Computed values

| Compound | Case | Theory | Remark | Lowest-energy charge state with the Fermi level at the valence-band maximum of monoclinic HfO₂ [e] | Stable charge state at EF = E_CBM of monoclinic HfO₂ [e] |
|---|---|---|---|---|---|
| interstitial-type O defect near the interface of a monoclinic HfO₂(001) layer on non-crystalline SiO₂ | 5.5 Å from interface 1 in a-SiO₂, bonded to 1 O for q = +2 and to 2 Si for q = -2 | HISS | one site in one model; shallow levels aren't counted; includes a wider rearrangement of the stack; the defect moves or rebonds away from this site; its depth differs with its charge | 2 | -2 |